Calculated properties

Ba12MnO28Ru3 (#1); DFT (r2SCAN); ρ 5.87 g/cm3; energy above the convex hull of competing phases 176 meV per atom; atomisation energy per atom 4.89 eV/atom